Compound	Space group	Method	Energy of formation [eV/atom]
Cu2ScO4	No. 88	HSE06	-1.61